According to DFT-HSE06, K2AgAuSe2 (P-6m2) has a formation energy of -0.77 eV/atom.
According to SevenNet-0 (machine-learned potential), NiFeScGe₂ (I4̄m2, tetragonal) has a formation energy of -0.54 eV/atom.
At the DFT (LDA) level, PbAl₄Co₅ (P4/mmm, tetragonal) shows a formation energy of -0.37 eV/atom.
At the PET-MAD-S 1.6 (machine-learned potential) level, Ti₂WZr₂C₅ (R3m, rhombohedral) (ordering with R3m symmetry, 12% of pairs unlike) shows a formation energy of -0.81 eV/atom.
According to DFT-PBEsol, CrHf₂ (C2/m, monoclinic) has a formation energy of 0.11 eV/atom.
According to DFT-PBEsol, Mg2CdHg4Te7 (R3m) has a formation energy of -0.36 eV/atom.
According to PET-MAD-S 1.6 (machine-learned potential), Ag₄Sr₃Si₂ (C2/m, monoclinic) has a formation energy of -0.35 eV/atom.
At the WC level, Pb2NbO4 (I4/mmm) (remark: doubtful: it includes the strain energy of another functional's geometry) shows a formation energy of -1.73 eV/atom.
According to OFR2, Ni₂LuMgP₂ (P3̄m1, trigonal) has a formation energy of -0.91 eV/atom.
According to DFT-r2SCAN, HgCuAgGeSe₄ (Ama2, orthorhombic) has a formation energy of -0.19 eV/atom.
According to SevenNet-l3i5 (machine-learned potential), Sn₄NiPd₂ (R3̄m, rhombohedral) has a formation energy of -0.35 eV/atom.
At the BEEF-vdW level, InWOBr₄ (C2/m, monoclinic) (remark: doubtful: it includes the strain energy of another functional's geometry) shows a formation energy of -1.01 eV/atom.
According to DFT-r2SCAN, Cs2KCoC6N6 (Fm-3m) has a formation energy of -0.27 eV/atom.
According to SCAN+rVV10, CO2 (P42/mnm) (started as P42/mnm) has a formation energy of -1.36 eV/atom.
At the DFT-HSE06 level, SnInAg (F4̄3m, cubic) shows a formation energy of 0.12 eV/atom.
At the SCAN level, C₅H₁₂S₄ (I4̄, tetragonal) (remark: doubtful: it includes the strain energy of another functional's geometry) shows a formation energy of -0.14 eV/atom.
According to DFT-PBEsol, MgCdS2 (P3m1) has a formation energy of -1.02 eV/atom.
According to DFT-r2SCAN, In₃ZnRh₂Y₃ (P6̄2m, hexagonal) has a formation energy of -0.74 eV/atom.
According to DFT-HSE06, Al₂Ru (Pnma, orthorhombic) has a formation energy of -0.77 eV/atom.
According to DFT-r2SCAN, AgCuGa₂O₄ (P6̄m2, hexagonal) has a formation energy of -1.49 eV/atom.
At the PBEsol+D3(BJ) level, In₆TeSe₂S₃ (P3m1, trigonal) (remark: doubtful: it includes the strain energy of another functional's geometry) shows a formation energy of -0.44 eV/atom.
At the DFT-r2SCAN level, MnCrSc₂CSi₂ (Cm, monoclinic) (ordering with Cm symmetry, 33% of pairs unlike) (remark: doubtful) shows a formation energy of -0.60 eV/atom.
According to DFT-PBEsol, IrNaF₆ (R3̄m, rhombohedral) has a formation energy of -1.81 eV/atom.
At the DFT-PBEsol level, Pb4SrTe5 (R-3m) shows a formation energy of -0.63 eV/atom.